Calculated properties

Formula; Space group; Case; Functional; Average outward displacement of the defect's nearest neighbors [Å]; Largest host-atom relaxation distance [Å]
monoclinic In3ScS6; P21/m; V_S^× (site 1 of 6), 40-atom cell; PBEsol; -0.279; 0.642
orthorhombic AuCs2As; Cmcm; V_Au^×, 32-atom cell; r2SCAN; 0.132; 0.134